Computed values

- orthorhombic PdPtRhSn [Pmmm], neutral missing Pt atom (v_{Pt}), 32-atom cell, from the pure elements: N12 (remark: doubtful: it includes the strain energy of another functional's geometry) formation enthalpy 1.62 eV
- rhombohedral GaO₃Sc [R3c]: DFT-HSE06 formation energy per atom -2.83 eV atom⁻¹
- monoclinic AsGa₂In₂Sb₃ [Pm], In-site Zn (Zn_{In}) (site 2 of 2), 1 in 8: DFT-r2SCAN unit-cell edge length a 7.245 angstrom, unit-cell parameter b 4.314 angstrom, unit-cell parameter c 7.604 angstrom, mean distance between the dopant and its 4 nearest neighbours 2.592 angstrom, volume change per atom -1.853 %
- triclinic BBe₂H₃O₅ [P1], 2D sheet, 1 layer: HSE06+D3(BJ) (remark: doubtful: it includes the strain energy of another functional's geometry) formation energy per atom -1.89 eV atom⁻¹
- BaRuRhP2 [I-4m2], (100) surface, 5.9 Å film: DFT-r2SCAN average nearest-neighbor distance ⟨dNN⟩ 2.500 angstrom, film thickness measured between the outermost atomic centers 4.098 angstrom, minimum interatomic distance 2.255 angstrom
- tetragonal Ba₈Ca (101) [I4/mmm], 11.2 Å film: DFT-r2SCAN electronic DOS in a window of about ±0.2 eV centered on the Fermi energy 1.815 states/eV per atom
- SrGe2As2, neutral As vacancy in a sheet, 35-atom cell: DFT-r2SCAN (remark: doubtful) electron work function 4.46 eV
- monoclinic AuPt₄Sn [P2₁/m], Pt-site Al (Al_{Pt}) (next to 1 Au, 10 Pt and 1 Sn), 1 in 16: DFT-HSE06 energy of substitution -2.28 eV
- Sc2CoGa [Fm-3m]: DFT (LDA) (remark: not the ground state) magnetic moment 0.00 μB/atom
- tetragonal Br₅Cs₂Ni [I4mm]: HISS calculated band gap Eg 1.12 eV
- monoclinic Ag₂Pd₅ (001) [C2/c], 10.7 Å film: r2SCAN+rVV10 electronic DOS in a window of about ±0.2 eV centered on the Fermi energy 1.444 states/eV per atom
- rhombohedral Co₃Ni (11-20) [R-3m], 6.1 Å film: DFT-PBEsol E_surf 2.87 J/m²
- Ti6AuAs2 [P-62m], (10-10) surface, 12.1 Å film: PET-MAD-S 1.6 (machine-learned potential) E_surf 1.90 J/m²
- Sc6CuTe2 [P-62m], neutral Te vacancy, 27-atom cell, from the pure elements: PET-OMAD-S (machine-learned potential) formation enthalpy 4.18 eV
- rhombohedral CoRh₄ [R-3m]: DFT-PBEsol single-crystal elastic constant C13 142.1 GPa, single-crystal elastic constant C33 531.7 GPa, single-crystal elastic constant C44 140.2 GPa, largest local magnetic moment (spin contribution) 1.721 μ_B, polycrystalline Poisson's ratio ν (Hill average) 0.257, aggregate compressional wave velocity VP 6.400 km s⁻¹
- cubic In₂Pd (111) [Fm-3m], 11.0 Å film: DFT-HSE06 (remark: doubtful) electronic DOS in a window of about ±0.2 eV centered on the Fermi energy 0.530 states/eV per atom
- CaMgBi, (100) film, about 9 Å thick (on the ordered crystal's own axes), with Sr for the outermost Ca: DFT-r2SCAN calculated band gap Eg 0.00 eV
- CrIr2, (001) film, about 8 Å thick ({0001} on the underlying hexagonal axes): HSEsol electronic DOS in a window of about ±0.2 eV centered on the Fermi energy 0.771 states/eV per atom
- rhombohedral AtCa₂Sb [R-3m], neutral He interstitial (Heᵢ), 28-atom cell, from the pure elements: PET-MAD-S 1.6 (machine-learned potential) formation enthalpy 0.53 eV
- cubic AlLa₃O [Pm-3m], neutral missing La atom (v_{La}), 40-atom cell: OFR2 electronic DOS in a window of about ±0.4 eV centered on the Fermi energy 0.675 states/eV per atom
- BaPdS₂, (110)-cut slab, about 11 Å thick, with Sr for the outermost Ba: HSEsol calculated band gap Eg 1.54 eV
- monoclinic Au₃Cu₂ (001) [C2/m], 4.5 Å film: DFT-r2SCAN E_surf 1.25 J/m²; vs experimental value: Cu0.4Au0.6 (alloy): mean surface energy = 0.91 J/m² (1123 K)
- Ga2PSb [Pmc21]: DFT-HSE06 cell volume per atom 24.3 Å³ per atom
- orthorhombic MgRhZr (001) [Pnma], 8.2 Å film: DFT (LDA) electron work function 3.60 eV
- Zr5Cu2Al [C2/m], Ga substituting for Al, 1 in 4: PET-OMat-S (machine-learned potential) energy of substitution -0.07 eV
- YSc2Hf3N6 [C2/m]: DFT-r2SCAN unit-cell edge length a 5.593 angstrom, unit-cell parameter b 9.687 angstrom, unit-cell parameter c 5.620 angstrom
- trigonal RhY₂Zn₆ (11-20) [P-3m1], 11.1 Å film: DFT-r2SCAN electronic DOS in a window of about ±0.2 eV centered on the Fermi energy 0.581 states/eV per atom
- cubic Ca₃O₄Sr [Pm-3m]: DFT-HSE06 calculated widest DOS gap near the Fermi level EF 5.022 eV, calculated energy gap between occupied and unoccupied states 5.022 eV
- FePd2Cu [P4/mmm], (110) surface, 7.7 Å film: DFT-HSE06 (remark: doubtful: it includes the strain energy of another functional's geometry) E_surf 1.46 J/m²
- BaN3Cl [P21/m], P substituting for N (3-fold site), 1 in 18: r2SCAN+D3(BJ)-ATM calculated widest DOS gap near the Fermi level EF 3.016 eV, calculated energy gap between occupied and unoccupied states 3.016 eV
- cubic MoTaW₂ [F-43m], neutral Mo on the W site (Mo_{W}) (next to 4 Mo and 4 W), 32-atom cell, from the pure elements: DFT-HSE06 (remark: doubtful: it includes the strain energy of another functional's geometry) formation enthalpy 0.10 eV
- cubic Ba₃Pd₄Zn₄ (100) [I-43m], 7.9 Å film: DFT-r2SCAN E_surf 0.84 J/m²